Computed values

## SrCuO6I in P312, +1.5% uniaxial strain parallel to [1-100]
SevenNet-0+D3(BJ) (machine-learned potential) results
remark: without LO-TO splitting
highest-frequency Γ mode without LO–TO splitting: 638 1/cm

## Pt2Mo-type VNi2 in Immm, +1.6% equibiaxial strain in (010)
r2SCAN results
remark: without LO-TO splitting
highest-frequency Γ mode without LO–TO splitting: 272 1/cm